DFT results

amorphous ternary oxide containing indium and zinc in a mole ratio of 1 to 3, Zn atom (bonded to 3 O and 1 H; to 4 O without the defect; 1.90 Å from the defect) at an O vacancy holding one H (charge +1; as H on metal; the missing O was bonded to 4 Zn; nearest metals Zn at 1.9 Å, Zn at 2.0 Å, Zn at 2.0 Å, Zn at 3.0 Å and Zn at 3.5 Å) / DFT-r2SCAN (remark: not checked against measurements; a learned potential made the glass; without the cell's charged background, about 0.2 eV higher per unit of positive charge; with the core hole its sign may differ) / initial-state Zn 1s binding-energy shift (relative to its element's mean in the defect-free film): 0.76 eV / initial-state Zn 1s binding-energy shift (relative to the same atom without the defect): 0.78 eV
the aqueous cleavage of the Ti-N bond of TiF3-NH2 (a cluster model of the oxidised surface of a nitride of Ti) by H2O2 (keeping its O-O bond), 3 further explicit waters, etchant at 1 mol/L, a path on which the metal first binds the new group / LC-ωPBE-D3(BJ)/SMD//B3LYP-D4 (remark: this method missed its lab check; the change with temperature is unreliable; the metal has fewer neighbors than in many solids, so may react far more easily than its film; the metal may hold too few waters; ωB97M-V's barriers on metals are below measured ones) / log10 of the Eyring rate per bond in s⁻¹ (80 °C, 1 mol/L of etchant): 6.3
bare β-Si3N4(0001), O atom (bonded to C; O-C 1.16 Å) of intact adsorbed dicobalt hexacarbonyl tert-butylacetylene, coverage 0.67 per nm² / r2SCAN on r2SCAN+rVV10 geometries (remark: the surface is metastable, as it has a lower form; partly dissociated, with a bond stretched by over 18%; at best metastable, as a reacted form is lower; a bond of the surface opens) / Bader charge of O (ground state): -1.17 e / Bader charge of O (with the core hole, counting its charge): -0.72 e / adsorbate's gain of Bader electrons with the core hole (which overstates the charge transfer): 0.43
WO₃ (amorphous), reaction W-O + H2S → W-SH + H-O of one molecule with one W-O bond, at one 1.7 Å bond picked for a low transition state, with the attacked W bonded to 4 O, and the leaving O to 1 W / r2SCAN on r2SCAN+rVV10 geometries (remark: not checked against measurements; a learned potential made the glass; other bonds change too; its cells are open ones, with large voids; the search is unsure in glasses with a metal) / energy of the molecule beside the bond before it reacts (relative to the free gas and the empty glass): -0.57 eV
hydroxylated α-Al2O3(0001), with 5.1 terminal OH and 5.1 bridging OH per nm², recoil ejection of OH from the surface, 1.37 nm² cell, 0 K, initial velocity along the outward normal given to the whole OH unit, which is anchored by 1 O-Al bond and whose O sits 0.61 Å below the top atom / PBEsol on r2SCAN geometries (remark: not checked against measurements) / frozen-atom removal energy (to take neutral OH far away with every atom frozen): 6.15 eV
amorphous In-Ga-Zn-O (In:Ga:Zn = 4:1:1), Zn atom (neighbours O at 1.87, 2.00, 2.04 and 2.15 Å; nearest metal In at 3.11 Å; 2.43 Å from the defect) at interstitial H (charge +1; as a hydroxyl; nearest metals Zn at 2.4 Å, Zn at 2.5 Å, In at 2.6 Å, Ga at 2.6 Å and Ga at 2.8 Å) / HSE06 ΔSCF on r2SCAN geometries (remark: not checked against measurements; a learned potential made the glass; without the cell's charged background, about 0.2 eV higher per unit of positive charge) / core-level Zn 2p binding-energy shift (relative to its element's mean in the defect-free film): 0.33 eV
wurtzite Al₀.₈₆Sc₀.₁₄N(0001) capacitor with Mo-terminated MoN(0001) electrodes under short-circuit boundary conditions, 8 cation planes thick, ordered alloy with zigzag chains of the rarer cation, NiAs-type MoN strained to fit the film, abrupt single-domain model, at the interface that the polarization points away from / r2SCAN+rVV10 (remark: not checked against measurements) / distance from the film's outermost cations to the electrode's first plane: 2.59 Å / buckling of the electrode's first plane: 0.14 Å / Bader charge of the nearer half of the electrode: 3.72 e/nm² / mean Bader charge of the film's outermost N: -2.09 e / greatest height of the film's N beyond its outermost cations: 0.86 Å
Ca/Si co-substituted GaN in the layered hexagonal phase, kept flat, with cation-site fractions of 16.7% and 16.7%, respectively, film constrained in plane to the (0001) net of the wurtzite phase, equibiaxial strain -2%, alloy modeled by one Ga₃₂Ca₈Si₈N₄₈ SQS / DFT (LDA) (remark: not checked against measurements) / energy relative to the wurtzite film: 530.2 meV per formula unit
Ge (Fd-3m) with Cd on 1.56% of the Ge sites (6.8×10²⁰ cm⁻³), periodic array of neutral dopants, at the undoped r2SCAN lattice, no spin-orbit coupling, conduction band edge taken at L / LAK on r2SCAN geometries (remark: the same calculation in HSE06 missed its lab check) / rise of the absorption edge (undoped host with as many holes in rigid bands): 0.877 eV / optical effective mass (undoped host with as many holes in rigid bands): 0.327 m_e / unscreened plasma energy (undoped host with as many holes in rigid bands): 2.40 eV
GeO₂/Ge(001), Ge atom (bonded to 3 O at 1.88 to 1.92 Å; 1.6 Å from the defect's centre; 5.1 Å into the amorphous GeO2 from the interface) at an O vacancy (charge 0; 4.9 Å into the amorphous GeO2 from the interface) in a stack / r2SCAN ΔSCF on HSE06 geometries (remark: atoms' shifts narrowly missed their lab check; one small model of the interface; atoms move off their sites; includes this model's interface dipole) / core-level Ge 2p binding-energy shift (relative to the mean line inside the Ge without the defect): 0.02 eV
wurtzite zinc(II) oxide, Ba_Zn center, neutral point defects, number density 1·10²⁰ cm⁻³ / PBEsol (partly with r2SCAN force constants) + T-matrix and Boltzmann transport (remark: the same calculation in r2SCAN missed its lab check; the longest shear waves are probably too slow) / mean phonon-defect scattering rate (0.5 THz): 0.15 ns⁻¹ / mean phonon-defect scattering rate (1 THz): 5.6 ns⁻¹
wurtzite gallium(III) nitride, As_N–Cd_Ga center, minimum-energy configuration at every charge state / DFT-HSE06 (remark: the pair may not be bound; not checked against measurements) / lowest principal value of the elastic dipole (positive if it expands the crystal) (charge -1, Fermi level at the valence band top): 29.7 eV / middle principal value of the elastic dipole (positive if it expands the crystal) (charge -1, Fermi level at the valence band top): 31.9 eV / highest principal value of the elastic dipole (positive if it expands the crystal) (charge -1, Fermi level at the valence band top): 31.9 eV
hydroxylated monoclinic HfO₂(1̄11) slab carrying 2.3 bridging and 2.3 terminal OH groups per square nanometer, band of the O-H stretch of weakly hydrogen-bonded OH bonded to Hf (one mode per cell) at the reacting site after the step O-H* + RuCp2 → O-Ru(C5H5)* + CpH, A_cell = 1.3 nm² / rev-vdW-DF2 (remark: such values missed their lab check in r2SCAN+rVV10; the product may have lower forms) / harmonic wavenumber: 3640 cm-1
aqueous-phase TS2 for Si-N bond dissociation of the silicon nitride cluster Si(NHSiH₃)(NH₂)₂-NH₂ by HF accompanied by H₃PO₄, 3 further explicit waters, etchant at 1 mol/L, its parts already together, associative path; at this point: Si-F forms and H transfer / B3LYP-D4/C-PCM / Si-N distance (bond to the leaving group): 1.942 Å / magnitude of the imaginary frequency: 188 cm-1 / Si-F distance (forming bond): 2.178 Å / angle between the forming bond and the bond to the leaving group: 77 degrees
gas-phase dissociative ionization e⁻ + Cr(CO)4(PMe3) → Cr(CO)3(PMe3) + CO⁺ + 2 e⁻ / PBE0-D3(BJ)//ωB97X-D3(BJ) (remark: not checked against measurements) / thermochemical threshold energy at 0 K: 15.86 eV
α-cristobalite SiO₂(101) with 4.9 F atoms per nm², ligand transfer F* + SnCl2 → Cl* + SnFCl, which hands Cl to a top Si atom (originally bonded to 3 O and 1 F), A = 1.63 nm² per surface cell / transition-state theory on rev-vdW-DF2//r2SCAN+rVV10 (remark: r2SCAN+rVV10 missed its lab check on barriers; a lower path may exist) / log10 of the rate of crossing the barrier in s⁻¹ (from the gas at 1 Torr, per free site, 150 °C): -9.1 / log10 of the rate of crossing the barrier in s⁻¹ (from the gas at 1 Torr, per free site, 250 °C): -7.2 / log10 of the rate of crossing the barrier in s⁻¹ (from the gas at 1 Torr, per free site, 350 °C): -5.9 / log10 of the rate constant of crossing the barrier in s⁻¹ (from the adsorbed state, 150 °C): -2.0 / log10 of the rate constant of crossing the barrier in s⁻¹ (from the adsorbed state, 250 °C): 0.7 / log10 of the rate constant of crossing the barrier in s⁻¹ (from the adsorbed state, 350 °C): 2.6
aqueous cleavage of the Si-O bond of Si((CH2)3NH2)(OH)2-OSiH3 (a cluster model of a low-k film or a silane's monolayer) by acid hydrolysis with H3O⁺, with 3 extra explicit water molecules and 1 M etchant, via an associative route other than the lowest route identified / ωB97M-V/C-PCM//B3LYP-D4 (remark: this method missed its lab check) / Gibbs energy barrier at 25 °C (largest rise from the reactants or any minimum reached first): 101.8 kJ/mol
amorphous In-Ga-Zn-O (In:Ga:Zn = 2:3:1), O atom (bonded to 1 In and 2 Ga; 3.67 Å from the defect) at an O vacancy holding one H (charge +1; as H on metal; the missing O was bonded to 1 In and 2 Ga; nearest metals Ga at 1.8 Å, In at 2.2 Å, Ga at 2.5 Å, Ga at 3.4 Å and Ga at 3.8 Å) / DFT-r2SCAN (remark: such values missed their lab check; a learned potential made the glass) / quadrupole coupling C_Q of ¹⁷O: 4.05 MHz / field-gradient asymmetry η: 0.33
4-atom Pt cluster adsorbed on Si(111) whose top Si atoms each carry one CH₃ / r2SCAN+rVV10 (remark: this method missed its lab check; reactions weren't searched for, so a lower one may exist) / energy of a form that breaks surface bonds, relative to the lowest intact form: -5.66 eV
HCHO* → HCO* + H* step on an Ir(111) slab with 2.5 Me-amd per nm² already adsorbed, 1.61 nm² cell, Me-amd: N,N'-dimethylacetamidinate / harmonic transition-state theory on r2SCAN+rVV10//rev-vdW-DF2 (remark: the same calculation in rev-vdW-DF2 missed its lab check on clean surfaces' barriers) / log10 of the forward rate constant in s⁻¹ (200 °C): 11.9 / log10 of the forward rate constant in s⁻¹ (300 °C): 12.0 / log10 of the forward rate constant in s⁻¹ (400 °C): 12.1 / log10 of the backward rate constant in s⁻¹ (300 °C, per site at unit coverages): 5.2
6-layer WSe₂ (stacking AbA, CaC, AbA, BcB, AbA, BcB), sites labeled bottom to top, uppercase for anions and lowercase for cations / HSE06 on r2SCAN+rVV10 geometries (remark: not checked against measurements) / mean electrostatic potential at layer 2's atoms minus layer 1's (from the bottom): 51.4 mV / mean electrostatic potential at layer 3's atoms minus layer 2's (from the bottom): -45.1 mV / mean electrostatic potential at layer 4's atoms minus layer 3's (from the bottom): -45.1 mV / mean electrostatic potential at layer 5's atoms minus layer 4's (from the bottom): 43.9 mV / mean electrostatic potential at layer 6's atoms minus layer 5's (from the bottom): -51.3 mV
anatase TiO2 in I41/amd, Cr on Ti's site, charge 0, spin 1, about C2v symmetry, nucleus: Ti with 6 O at 1.86 to 2.04 Å, 3.02 Å from the atom with the most spin, mean of 2 alike / DFT-HSE06 (remark: hardly checked against measurements for such a metal) / principal ⁴⁷Ti hyperfine value (smallest in size): -2.65 MHz / principal ⁴⁷Ti hyperfine value (middle in size): -2.89 MHz / principal ⁴⁷Ti hyperfine value (largest in size): -3.72 MHz / core-polarization part of the isotropic ⁴⁷Ti hyperfine coupling: 0.22 MHz
ZrO₂(1̄11) (monoclinic, clean surface), etch step Br2(g) → Br (on 1 O) + Br (on 1 Zr) (Br2 breaking its Br-Br bond), 1.33 nm² slab model / transition-state theory on HSE06-D3(BJ)//r2SCAN+rVV10 (remark: not checked against measurements; a lower path may exist) / log10 of the rate constant of crossing the barrier in s⁻¹ (from the adsorbed state, 25 °C): 7.8 / log10 of the rate constant of crossing the barrier in s⁻¹ (from the adsorbed state, 250 °C): 9.7 / log10 of the rate constant of crossing the barrier in s⁻¹ (from the adsorbed state, 600 °C): 10.7
zinc-blende aluminum antimonide, Fe_Al center, q = -1, spin state 2S = 4 / DFT-r2SCAN / on-site force constant of Fe (softest direction): 6.9 eV/Å² / on-site force constant of Fe (intermediate direction): 7.1 eV/Å² / on-site force constant of Fe (stiffest direction): 7.1 eV/Å²